As measured, Cu3As2O8 (P21/c) has a density of 5.16 g/cm³ (monoclinic). r²SCAN+U gives lammerite (Cu3As2O8) (space group P2_1/c) a density of 5.24 g/cm³ and an energy above competing phases of -20 meV/atom.
r2SCAN meta-GGA predicts that MgBa2Te3 (space group Pnma) has a density of 4.95 g/cm³ and a cohesive energy of 3.85 eV/atom.
DFT (PBEsol) predicts that AlZnCo2 (space group Fm-3m) has a density of 7.75 g/cm³, an energy above competing phases of 36 meV/atom and a states at Fermi level of 0.49 per eV per atom.
r²SCAN+U predicts that VRu2O5 (space group I4_1/amd) has a density of 5.61 g/cm³, an energy above competing phases of 153 meV/atom and a states at Fermi level of 0.34 per eV per atom.
r2SCAN meta-GGA predicts that Ta5C3 (space group R-3m) has a density of 14.76 g/cm³, an energy above competing phases of 127 meV/atom, a cohesive energy of 8.41 eV/atom and a states at Fermi level of 0.50 per eV per atom.
r²SCAN+rVV10 predicts that Mg3Rh2Sb4 (space group Cc) has a density of 6.30 g/cm³, an energy above competing phases of 159 meV/atom, a cohesive energy of 3.52 eV/atom and a states at Fermi level of 0.32 per eV per atom.
r²SCAN+rVV10 predicts that Fr2SrCdAt6 (space group I4/m) has a density of 6.44 g/cm³ and an energy above competing phases of 39 meV/atom.
r²SCAN+U predicts that MoMn2O6 (space group P-1) has a density of 4.98 g/cm³ and an energy above competing phases of 15 meV/atom.
r2SCAN meta-GGA gives Ta2Zr3Nd (space group C2/m) a density of 9.28 g/cm³, an energy above competing phases of 78 meV/atom and a states at Fermi level of 1.11 per eV per atom.
r2SCAN meta-GGA predicts that Pd4Ni5 (space group I4/mmm) has a density of 10.49 g/cm³, an energy above competing phases of 31 meV/atom, a cohesive energy of 4.39 eV/atom and a states at Fermi level of 1.12 per eV per atom.
r2SCAN meta-GGA gives Ni2VTi3 (space group Fd-3m) a density of 6.06 g/cm³, an energy above competing phases of 38 meV/atom, a cohesive energy of 4.91 eV/atom and a states at Fermi level of 1.22 per eV per atom.
r²SCAN+U gives HgCuO2 (space group I4_1/a) a density of 9.56 g/cm³ and an energy above competing phases of 41 meV/atom.